Calculated properties

monoclinic Cu7Ag in No. 12
functional: r²SCAN
11 component of the elastic stiffness tensor in Voigt notation: 245 GPa
12 component of the elastic stiffness tensor in Voigt notation: 115 GPa
13 component of the elastic stiffness tensor in Voigt notation: 96.7 GPa
22 component of the elastic stiffness tensor in Voigt notation: 237 GPa
23 component of the elastic stiffness tensor in Voigt notation: 102 GPa
33 component of the elastic stiffness tensor in Voigt notation: 258 GPa

tetragonal CaY4 in No. 87
functional: r²SCAN
16 component of the elastic stiffness tensor in Voigt notation: -11.2 GPa

orthorhombic HoRuB4 in No. 55
functional: r²SCAN
11 component of the elastic stiffness tensor in Voigt notation: 511 GPa
12 component of the elastic stiffness tensor in Voigt notation: 105 GPa
13 component of the elastic stiffness tensor in Voigt notation: 113 GPa
22 component of the elastic stiffness tensor in Voigt notation: 508 GPa
23 component of the elastic stiffness tensor in Voigt notation: 116 GPa
33 component of the elastic stiffness tensor in Voigt notation: 443 GPa

triclinic Fe2Al13 in No. 2
functional: r²SCAN
44 component of the elastic stiffness tensor in Voigt notation: 57.3 GPa
55 component of the elastic stiffness tensor in Voigt notation: 66.1 GPa
66 component of the elastic stiffness tensor in Voigt notation: 62.8 GPa
14 component of the elastic stiffness tensor in Voigt notation: -5.5 GPa
15 component of the elastic stiffness tensor in Voigt notation: -3.4 GPa
16 component of the elastic stiffness tensor in Voigt notation: -4.0 GPa

triclinic Mn4Fe3Ga2 in No. 2
functional: r²SCAN
24 component of the elastic stiffness tensor in Voigt notation: -7.5 GPa
25 component of the elastic stiffness tensor in Voigt notation: 17.8 GPa
26 component of the elastic stiffness tensor in Voigt notation: 5.4 GPa
34 component of the elastic stiffness tensor in Voigt notation: -32.5 GPa
35 component of the elastic stiffness tensor in Voigt notation: -22.2 GPa
36 component of the elastic stiffness tensor in Voigt notation: -12.2 GPa

tetragonal Ba2RhAgGa in No. 129
functional: r²SCAN
11 component of the elastic stiffness tensor in Voigt notation: 69.6 GPa
12 component of the elastic stiffness tensor in Voigt notation: 31.2 GPa
13 component of the elastic stiffness tensor in Voigt notation: 10.8 GPa
33 component of the elastic stiffness tensor in Voigt notation: 18.1 GPa
44 component of the elastic stiffness tensor in Voigt notation: 6.3 GPa
66 component of the elastic stiffness tensor in Voigt notation: 30.7 GPa

Hf2TiCu in P4/mmm
functional: r²SCAN
11 component of the elastic stiffness tensor in Voigt notation: 193 GPa
12 component of the elastic stiffness tensor in Voigt notation: 66.8 GPa
13 component of the elastic stiffness tensor in Voigt notation: 102 GPa
33 component of the elastic stiffness tensor in Voigt notation: 163 GPa
44 component of the elastic stiffness tensor in Voigt notation: 62.5 GPa
66 component of the elastic stiffness tensor in Voigt notation: 48.7 GPa

monoclinic MgAg8In2 in No. 12
functional: r²SCAN
46 component of the elastic stiffness tensor in Voigt notation: -0.5 GPa

monoclinic PbGe(PO4)2 in No. 15
functional: r²SCAN
44 component of the elastic stiffness tensor in Voigt notation: 67.6 GPa
55 component of the elastic stiffness tensor in Voigt notation: 39.9 GPa
66 component of the elastic stiffness tensor in Voigt notation: 50.1 GPa
15 component of the elastic stiffness tensor in Voigt notation: 13.8 GPa
25 component of the elastic stiffness tensor in Voigt notation: -3.2 GPa
35 component of the elastic stiffness tensor in Voigt notation: -2.0 GPa

triclinic Sr2La2MgRuO8 in No. 2
functional: r²SCAN
11 component of the elastic stiffness tensor in Voigt notation: 247 GPa
12 component of the elastic stiffness tensor in Voigt notation: 92.3 GPa
13 component of the elastic stiffness tensor in Voigt notation: 89.4 GPa
22 component of the elastic stiffness tensor in Voigt notation: 238 GPa
23 component of the elastic stiffness tensor in Voigt notation: 54.9 GPa
33 component of the elastic stiffness tensor in Voigt notation: 246 GPa

tetragonal Ni3Pd5 in No. 123
functional: r²SCAN
11 component of the elastic stiffness tensor in Voigt notation: 284 GPa
12 component of the elastic stiffness tensor in Voigt notation: 119 GPa
13 component of the elastic stiffness tensor in Voigt notation: 165 GPa
33 component of the elastic stiffness tensor in Voigt notation: 228 GPa
44 component of the elastic stiffness tensor in Voigt notation: 108 GPa
66 component of the elastic stiffness tensor in Voigt notation: 62.0 GPa

monoclinic NiPdTaTe3 in No. 11
functional: r²SCAN+rVV10
46 component of the elastic stiffness tensor in Voigt notation: 13.4 GPa

rhombohedral Co4Ga3Sn in No. 166
functional: r²SCAN
11 component of the elastic stiffness tensor in Voigt notation: 283 GPa
12 component of the elastic stiffness tensor in Voigt notation: 114 GPa
13 component of the elastic stiffness tensor in Voigt notation: 117 GPa
33 component of the elastic stiffness tensor in Voigt notation: 230 GPa
44 component of the elastic stiffness tensor in Voigt notation: 73.6 GPa
14 component of the elastic stiffness tensor in Voigt notation: -19.1 GPa

orthorhombic BaMgSn in No. 62
functional: r²SCAN
11 component of the elastic stiffness tensor in Voigt notation: 73.7 GPa
12 component of the elastic stiffness tensor in Voigt notation: 17.4 GPa
13 component of the elastic stiffness tensor in Voigt notation: 20.6 GPa
22 component of the elastic stiffness tensor in Voigt notation: 70.5 GPa
23 component of the elastic stiffness tensor in Voigt notation: 28.7 GPa
33 component of the elastic stiffness tensor in Voigt notation: 40.2 GPa

C7H6N2O8 in C2
functional: r²SCAN+rVV10
11 component of the elastic stiffness tensor in Voigt notation: 35.4 GPa
12 component of the elastic stiffness tensor in Voigt notation: 20.6 GPa
13 component of the elastic stiffness tensor in Voigt notation: 16.1 GPa
22 component of the elastic stiffness tensor in Voigt notation: 29.0 GPa
23 component of the elastic stiffness tensor in Voigt notation: 13.2 GPa
33 component of the elastic stiffness tensor in Voigt notation: 20.5 GPa

tetragonal BaPd4Sn4 in No. 87
functional: r²SCAN
16 component of the elastic stiffness tensor in Voigt notation: 8.5 GPa

Hf5CN4 in I4/m
functional: r²SCAN
11 component of the elastic stiffness tensor in Voigt notation: 543 GPa
12 component of the elastic stiffness tensor in Voigt notation: 154 GPa
13 component of the elastic stiffness tensor in Voigt notation: 120 GPa
33 component of the elastic stiffness tensor in Voigt notation: 590 GPa
44 component of the elastic stiffness tensor in Voigt notation: 154 GPa
66 component of the elastic stiffness tensor in Voigt notation: 177 GPa

tetragonal BiIn2S4 in No. 126
functional: r²SCAN+rVV10
11 component of the elastic stiffness tensor in Voigt notation: 49.2 GPa
12 component of the elastic stiffness tensor in Voigt notation: -0.5 GPa
13 component of the elastic stiffness tensor in Voigt notation: 8.0 GPa
33 component of the elastic stiffness tensor in Voigt notation: 89.3 GPa
44 component of the elastic stiffness tensor in Voigt notation: 9.3 GPa
66 component of the elastic stiffness tensor in Voigt notation: 10.1 GPa

monoclinic C7H13Cl3HgN2 in No. 9
functional: r²SCAN+rVV10
11 component of the elastic stiffness tensor in Voigt notation: 22.2 GPa
12 component of the elastic stiffness tensor in Voigt notation: 8.3 GPa
13 component of the elastic stiffness tensor in Voigt notation: 7.0 GPa
22 component of the elastic stiffness tensor in Voigt notation: 19.4 GPa
23 component of the elastic stiffness tensor in Voigt notation: 7.3 GPa
33 component of the elastic stiffness tensor in Voigt notation: 14.4 GPa

orthorhombic BaAg7Al5 in No. 44
functional: r²SCAN
44 component of the elastic stiffness tensor in Voigt notation: 29.9 GPa
55 component of the elastic stiffness tensor in Voigt notation: 17.4 GPa
66 component of the elastic stiffness tensor in Voigt notation: 17.9 GPa

monoclinic Ca2Ir2ZnSn3 in No. 8
functional: r²SCAN
46 component of the elastic stiffness tensor in Voigt notation: 2.2 GPa

monoclinic Y6Bi2AsTe3 in No. 12
functional: r²SCAN+rVV10
44 component of the elastic stiffness tensor in Voigt notation: 70.5 GPa
55 component of the elastic stiffness tensor in Voigt notation: 31.4 GPa
66 component of the elastic stiffness tensor in Voigt notation: 28.3 GPa
15 component of the elastic stiffness tensor in Voigt notation: 15.0 GPa
25 component of the elastic stiffness tensor in Voigt notation: -8.4 GPa
35 component of the elastic stiffness tensor in Voigt notation: -6.4 GPa

AgSn4Se5 in I4/m
functional: r²SCAN+rVV10
11 component of the elastic stiffness tensor in Voigt notation: 99.4 GPa
12 component of the elastic stiffness tensor in Voigt notation: 43.9 GPa
13 component of the elastic stiffness tensor in Voigt notation: 31.2 GPa
33 component of the elastic stiffness tensor in Voigt notation: 133 GPa
44 component of the elastic stiffness tensor in Voigt notation: 14.6 GPa
66 component of the elastic stiffness tensor in Voigt notation: 23.5 GPa

orthorhombic Ca3SbP in No. 63
functional: r²SCAN+rVV10
11 component of the elastic stiffness tensor in Voigt notation: 88.8 GPa
12 component of the elastic stiffness tensor in Voigt notation: 25.5 GPa
13 component of the elastic stiffness tensor in Voigt notation: 19.6 GPa
22 component of the elastic stiffness tensor in Voigt notation: 63.4 GPa
23 component of the elastic stiffness tensor in Voigt notation: 36.4 GPa
33 component of the elastic stiffness tensor in Voigt notation: 80.5 GPa